Computed values

L21 Pd$_2$ZrAl; r2SCAN; volumetric mass density 8.30 g/cm^3; E$_{hull}$ (compound itself excluded from the hull) 9 meV/atom; cohesive energy of the solid 5.20 eV per atom; Fermi-level density of states 0.64 per eV per atom
orthorhombic ZrIrSi [No. 62]; r2SCAN; volumetric mass density 10.75 g/cm^3; E$_{hull}$ (compound itself excluded from the hull) -117 meV/atom; cohesive energy of the solid 7.03 eV per atom; Fermi-level density of states 0.56 per eV per atom
monoclinic CsCuAu$_2$S$_2$ [No. 12]; r2SCAN+rVV10; volumetric mass density 7.95 g/cm^3; E$_{hull}$ (compound itself excluded from the hull) 200 meV/atom; cohesive energy of the solid 3.48 eV per atom
Sillén-type BaBiO$_2$Br; r2SCAN+rVV10; volumetric mass density 6.71 g/cm^3; E$_{hull}$ (compound itself excluded from the hull) -76 meV/atom; cohesive energy of the solid 4.58 eV per atom
tetragonal La$_2$AuO$_2$ [No. 139]; r2SCAN+rVV10; volumetric mass density 8.07 g/cm^3; cohesive energy of the solid 6.37 eV per atom; Fermi-level density of states 0.282 per eV per atom
monoclinic CdSb$_2$S$_4$ [No. 12]; r2SCAN; volumetric mass density 4.11 g/cm^3; E$_{hull}$ (compound itself excluded from the hull) 15 meV/atom; cohesive energy of the solid 2.99 eV per atom
rhombohedral Cu$_2$RhIrO$_4$ [No. 166]; r2SCAN; volumetric mass density 8.42 g/cm^3; E$_{hull}$ (compound itself excluded from the hull) 94 meV/atom; cohesive energy of the solid 4.64 eV per atom
DyPtGe2 [Immm]; r2SCAN; volumetric mass density 10.86 g/cm^3; E$_{hull}$ (compound itself excluded from the hull) -9 meV/atom; Fermi-level density of states 0.26 per eV per atom
monoclinic Lu$_2$ThZrSb$_2$ [No. 12]; r2SCAN+rVV10; volumetric mass density 9.62 g/cm^3; cohesive energy of the solid 5.29 eV per atom; Fermi-level density of states 0.476 per eV per atom
tetragonal LaNi$_2$Si$_2$ [No. 139]; r2SCAN; volumetric mass density 6.37 g/cm^3; cohesive energy of the solid 5.29 eV per atom; Fermi-level density of states 0.71 per eV per atom
tetragonal Ta$_4$Si$_5$As$_3$ [No. 99]; r2SCAN; volumetric mass density 9.49 g/cm^3; E$_{hull}$ (compound itself excluded from the hull) 22 meV/atom; cohesive energy of the solid 5.82 eV per atom; Fermi-level density of states 0.22 per eV per atom
rhombohedral Th$_3$N$_4$ [No. 166]; r2SCAN+rVV10; volumetric mass density 10.60 g/cm^3; E$_{hull}$ (compound itself excluded from the hull) -227 meV/atom; cohesive energy of the solid 7.36 eV per atom [expt.: density = 10.54 g/cm³ (Al4C3 type, 298 K, X-ray density, X-ray powder diffraction)]
tetragonal TlBi(PO$_4$)$_2$ [No. 82]; r2SCAN; volumetric mass density 7.35 g/cm^3; E$_{hull}$ (compound itself excluded from the hull) 52 meV/atom; cohesive energy of the solid 4.70 eV per atom
tetragonal Sr$_3$Ga$_2$O$_5$I$_2$ [No. 139]; r2SCAN+rVV10; volumetric mass density 5.60 g/cm^3; E$_{hull}$ (compound itself excluded from the hull) 33 meV/atom; cohesive energy of the solid 4.87 eV per atom
cubic KAcTe$_2$ [No. 225]; r2SCAN+rVV10; volumetric mass density 6.39 g/cm^3; E$_{hull}$ (compound itself excluded from the hull) 161 meV/atom; cohesive energy of the solid 4.04 eV per atom
Ti4As5 [P-3m1]; r2SCAN; volumetric mass density 5.66 g/cm^3; E$_{hull}$ (compound itself excluded from the hull) 56 meV/atom; cohesive energy of the solid 4.56 eV per atom; Fermi-level density of states 0.44 per eV per atom
monoclinic KBa$_2$VO$_5$ [No. 9]; r2SCAN; volumetric mass density 4.71 g/cm^3; cohesive energy of the solid 5.46 eV per atom
tetragonal YCoGe$_3$ [No. 107]; r2SCAN; volumetric mass density 6.95 g/cm^3; E$_{hull}$ (compound itself excluded from the hull) 31 meV/atom; cohesive energy of the solid 4.57 eV per atom; Fermi-level density of states 0.30 per eV per atom
NaLaBe4N4 [I422]; r2SCAN; volumetric mass density 3.82 g/cm^3; E$_{hull}$ (compound itself excluded from the hull) 3 meV/atom; cohesive energy of the solid 5.07 eV per atom
CsCaBiF6 [P21/m]; PBE; volumetric mass density 5.14 g/cm^3; E$_{hull}$ (compound itself excluded from the hull) 44 meV/atom; cohesive energy of the solid 4.32 eV per atom
Ba4Al2Hf2O11 [R-3m]; r2SCAN; volumetric mass density 6.63 g/cm^3; E$_{hull}$ (compound itself excluded from the hull) 42 meV/atom; cohesive energy of the solid 6.53 eV per atom
orthorhombic Rb$_2$MoO$_4$ [No. 62]; r2SCAN; volumetric mass density 3.84 g/cm^3; E$_{hull}$ (compound itself excluded from the hull) 7 meV/atom; cohesive energy of the solid 4.91 eV per atom [expt.: density = 3.831 g/cm³ (II, orthorhombic, Pmcn setting, X-ray powder diffraction)]
α-Sr, no spin; r2SCAN; volumetric mass density 2.56 g/cm^3; cohesive energy of the solid 1.79 eV per atom; Fermi-level density of states 1.539 per eV per atom [expt.: Sr (Fm-3m): density = 2.63 g/cm³ (near STP), cohesive energy = 39.7 kcal/mol (heat of sublimation)]
monoclinic Zn$_3$S$_2$Cl$_2$ [No. 8]; r2SCAN; volumetric mass density 3.47 g/cm^3; cohesive energy of the solid 2.94 eV per atom